crystal & space group & case & functional & specific surface energy [J/m^2] \\
\hline
Ni$_{4}$AlSi$_{3}$ & P$\bar{6}$m2 & (10$\bar{1}$1) surface plane, treated as non-magnetic & DFT (r2SCAN) & 1.67 \\
SrCa$_{2}$Fe$_{6}$As$_{6}$ & C2/m & (20$\bar{1}$) surface plane & DFT (r2SCAN) & 0.63 \\